Computed values

At the DFT (PBEsol) level, Ag3NbS4 (P-43m, No. 215) shows a highest zone-center phonon frequency of the computed cell of 388.4 cm-1, a Poisson's ratio from the Hill-averaged bulk and shear moduli of 0.289, a polycrystalline longitudinal sound velocity of 3.370 km s⁻¹, a polycrystalline shear wave velocity of 1.836 km s⁻¹ and a Θ_D (elastic) of 205.7 K. At the DFT (r2SCAN) level, Hf4TiSnSi2O16 (P-4m2, No. 115) shows an electron band mass of 0.76 mₑ. At the PET-OMat-S (machine-learned potential) level, a 2D sheet of CaNiPI (R3m, No. 160) (1-layer slab) (remark: doubtful: it includes the strain energy of another functional's geometry) shows an E_form of -0.77 eV per atom. At the DFT (PBEsol) level, neutral V_Al (next to 1 As, 1 P and 2 Sb) in ordered AlP0.2As0.4Sb0.4 (Cm, No. 8) (30-atom simulation cell, with respect to the elemental phases) (remark: doubtful: it includes the strain energy of another functional's geometry) shows a ΔE_f of 3.01 eV.